Calculated properties

SbBP2 (#156) by PET-MAD-S 1.6 (machine-learned potential) → elastic constant C11 174.6 GPa, elastic constant C12 71.96 GPa, elastic constant C13 6.81 GPa, elastic constant C33 57.92 GPa, elastic constant C44 -3.82 GPa
CrNb2N3 (#139) by MACE-MPA-0 (machine-learned potential) (remark: not the ground state) → elastic constant C11 353.0 GPa, elastic constant C12 313.6 GPa, elastic constant C13 152.1 GPa, elastic constant C33 466.8 GPa, elastic constant C44 -32.11 GPa